Simulation summary

At the the study of adsorption in BEEF-vdW (on RPBE's structures) level, a (001)-oriented surface of PtPd<sub>21</sub>Ge<sub>8</sub>Te<sub>6</sub> (Cm, No. 8) (slab: large) shows a BEEF-vdW error estimate for E<sub>ads</sub>(S) of 0.24 eV.